DFT results

Compound, Space group, System, Method, Remark, Result, measured
otherwise uncovered silicon (001) surface with 2×1 periodicity, -, "reaction H* + Cl* → HCl(g) (recombinative desorption) at the two atoms of one dimer (Si-H and Ge-Cl), in-plane supercell area 2.36 nm²", RPBE//r2SCAN+rVV10, not checked against measurements, reaction energy (to the separated products) 1.68 eV, -
amorphous SiO2 with 4.1 OH per nm², -, "reaction [C2H3O2]* + Hf(OiPr)4 → OiPr* + [C2H3O2]Hf(OiPr)3 (Hf(OiPr)4 = tetraisopropoxohafnium) at a full inhibitor layer of acetic acid (bound by AcOH + OH* → C2H3O2* + H2O; 3.4 per nm²), 1.45 nm² cell", r2SCAN+rVV10, an unconfirmed saddle; one patch of a glass that a learned potential made; the slab has a lower form, reacting Hf-O distance at the transition state (shorter of two) 2.31 Å; reacting Hf-O distance at the transition state (longer of two) 2.93 Å; reacting O-Si distance at the transition state (shorter of two) 1.70 Å; reacting O-Si distance at the transition state (longer of two) 2.17 Å, -
SiHCl3* → SiCl3* + H* on O-precovered Co/Si-terminated CoSi(100) (7.7 O/nm²), -, slab cell with a surface area of 1.17 nm², harmonic transition-state theory on optB88-vdW//rev-vdW-DF2, "the same calculation in rev-vdW-DF2 missed its lab check on clean surfaces' barriers; the layer has a lower arrangement that the search missed; the surface itself rearranges; counts from the reactant's rearranged layer; the barrier may be too low, as DFT didn't follow the whole path", "log10 of the reaction probability per collision from the gas (300 °C, if the layer doesn't block it) -0.1", -
fluorine-passivated Si(100)-2×1 surface with a single F on every dimer atom, -, "surface Si atom (bonded to F and 2 Si, and to C of the adsorbate; 1.4 Å below the adsorbate-free surface's top heavy atom) beside reacted pyridine (inserted into a surface Si-Si bond), surface coverage 0.85 nm⁻²", r2SCAN+rVV10, other products may be lower, bond length Si-F 1.61 Å; shortest bond length Si-Si 2.34 Å; longest bond length Si-Si 2.37 Å; bond length Si-C (to the adsorbate) 1.96 Å, -
4H-silicon carbide, -, "Fe_Si center, 4H polytype, charge 0, spin 2, on the hexagonal site of Si, about Cs symmetry, nucleus: Si with 4 C at 1.88 to 1.90 Å, 3.07 Å from the atom with the most spin, mean of 2 alike", hybrid DFT (HSE06), the isotropic part lacks core polarization, principal ²⁹Si hyperfine value (smallest in size) -7.62 MHz; principal ²⁹Si hyperfine value (middle in size) -8.12 MHz; principal ²⁹Si hyperfine value (largest in size) -8.94 MHz, -
uncovered (0001) face of ruthenium, -, "surface Ru atom (bonded to H and 9 Ru; level with the adsorbate-free surface's top heavy atom) beside reacted Ta(NMe2)5 (split into C8H24N4Ta (on Ru) and C2H6N (on Ru)), surface coverage 0.99 nm⁻²", RPBE ΔSCF on r2SCAN+rVV10 geometries, "its lab check passed, but had no case like this; other products may be lower", "core-level Ru 3d5/2 binding energy (from the Fermi level, calibrated to one measured line) 279.69 eV; core-level Ru 3d5/2 binding-energy shift (relative to the substrate's own line) -0.30 eV", -
NiSi, Pnma, "MnP-type structure, axes b < a < c, in tension along [001], other stresses relaxed", DFT (r2SCAN), -, distance between the Ni-Ni neighbours that the load stretches most (at 17.5% tensile strain) 3.630 Å, -
aqueous cleavage of the Al-O bond of Al(OH)2(H2O)-OSi(OH)3 (a cluster model of a silicate of Al) by oxalic acid, -, "with 3 extra explicit water molecules and 1 M etchant, route where the new group first attaches to the metal", B3LYP-D4/C-PCM, "this method missed its lab check; the metal has fewer neighbors than in many solids, so may react far more easily than its film; the metal may hold too few waters; ωB97M-V's barriers on metals are below measured ones; forms with a further bridge, which can be much lower, were left out", Gibbs energy rise at 25 °C (between the two points that set ωB97M-V's barrier) 60.3 kJ/mol, -
molybdenum (Mo), "Im-3m, no. 229", "(501)-oriented surface, non-reconstructed, misoriented from the (100) plane", DFT (PBEsol), not checked against measurements, surface energy 3.55 J/m2, "Mo (bcc, Im-3m): mean surface energy 2.2 J/m²"
D022 NbPd3, "I4/mmm, no. 139", relaxed using the r2SCAN functional, HSE06 + Boltzmann transport with a constant mean free path, the same calculation in r2SCAN missed its lab check, apparent carrier density from the size of the mean Hall coefficient at 295 K 3.56 ×10²² cm⁻³; Hall mobility at 295 K per nm of mean free path 1.19 cm²/(V s), -
CH3CH(CH3)CH3* formation via Ta(CH3CH(CH2)CH3)F4* + H* → TaF4* + CH3CH(CH3)CH3* on the Al3Ta(110) surface terminated by aluminum, -, -, rev-vdW-DF2, -, Ta-C distance in the transition state (breaking bond) 2.44 Å; C-H distance in the transition state (forming bond) 1.36 Å; magnitude of the transition state's imaginary frequency (rigid slab) 557 cm-1; net Bader charge on the adsorbate in the transition state -1.87 e; zero-point correction to the forward barrier 0.01 eV, -
"MoSi2(10-11) surface reaction MoOBr3* → MoOBr2* + Br* (hexagonal crystal structure, Si-terminated slab)", -, -, harmonic transition-state theory on rev-vdW-DF2, "this method missed its lab check on barriers; the surface itself rearranges; no saddle, as the path falls straight to the products", "log10 of the forward rate constant in s⁻¹ (200 °C) 13.0; log10 of the forward rate constant in s⁻¹ (300 °C) 13.0; log10 of the forward rate constant in s⁻¹ (400 °C) 12.9; log10 of the backward rate constant in s⁻¹ (300 °C, per site at unit coverages) 5.6", -
WO(OH)Cl2* → WOCl2* + OH* on W(110), -, -, RPBE//rev-vdW-DF2, further bonds break past the saddle, activation barrier from the adsorbed reactant 0.95 eV, -
Al, Fm-3m, "under a constant hydrostatic pressure of 4 GPa, in tension along [100], other stresses relaxed, stress and strain counted from the hydrostatic state", RPBE, not checked against measurements; in r2SCAN an instability sets in before the peak, ideal tensile strength (first peak of the true stress) 15.8 GPa; engineering tensile strain at the peak stress 37.5 %, -
an isolated pair of neutral Ni and Zr atoms, -, "lowest electronic state found, spin-unrestricted", scalar-relativistic r2SCAN, -, net number of unpaired spins (0.25 Å apart) 0.00; net number of unpaired spins (0.3 Å apart) 0.00; net number of unpaired spins (0.35 Å apart) 0.00; net number of unpaired spins (0.4 Å apart) 0.00; net number of unpaired spins (0.45 Å apart) 0.00; net number of unpaired spins (0.5 Å apart) 0.00, -
a bilayer of α-In2Se3 (fourfold side down) on α-In2Se3 (fourfold side up) sliding from AcBbA BcCaB to AcBbA CaAbC stacking, -, "at +1% biaxial strain, sites lettered from the bottom, anions in capitals", DFT-LDA, "not checked against measurements; a layer's own planes slip at some shifts, so it may keep its form only by symmetry", lattice constant (fixed at the lone layer's with this strain) 4.021 Å; change in the electrostatic potential step (vacuum above minus below) 15.4 mV; switchable 2D polarization (half the magnitude of the change in the vertical dipole per area) 0.068 pC/m; peak interlayer shear stress 368 MPa, -